Calculated properties

HSE06 band edges on the r2SCAN+rVV10 line-up gives the short-circuited Fe/PbTiO3/Fe heterostructure (tetragonal P4mm film, all layers (001)-oriented) (17 cation planes thick, ending in PbO, bcc Fe strained to fit the film, abrupt single-domain model) (remark: this method missed its lab check; carriers spilled into the film in r2SCAN+rVV10, so barriers and fields reflect a pinned band edge, not the interface; electrons in the film probably pin an interface's barrier) a Schottky barrier for electrons Φ_Bn (P away from the contact) of 1.06 eV, a Φ_n (P pointing toward the interface) of 0.43 eV, a hole barrier height for polarization directed away from the interface of 1.85 eV and a hole SBH at the interface on the head side of the polarization vector of 2.48 eV. HSE06 band edges on the r2SCAN+rVV10 line-up predicts that a short-circuited TaN(111)/Hf0.5Zr0.5O2(001)/TaN(111) capacitor with a polar Pca2_1 film and Ta-terminated electrodes (8 cation planes thick, ordered alloy, rock-salt TaN strained to fit the film, abrupt single-domain model, polarization counted from cubic fluorite, with 1 O added for each outermost cation at its top interface, polarized away from the top interface) (remark: this method missed its lab check) has a Schottky barrier for electrons Φ_Bn (P away from the contact) of 1.31 eV, a Φ_n (P pointing toward the interface) of 2.23 eV, a hole barrier height for polarization directed away from the interface of 4.48 eV and a hole SBH at the interface on the head side of the polarization vector of 3.56 eV.